{"formula": "subsurface F interstitial in Mo(111)", "case": "the most weakly bound atom of an adsorbed layer of 9.7 F atoms/nm² (5 per cell), with the others left on the surface, most stable site 2.15 to 4.3 Å deep", "xc": "rev-vdW-DF2", "remark": "this method missed its lab check on pure metals; metastable, as a structure with another adatom moved lies lower", "energy relative to F on the surface [eV]": 4.93}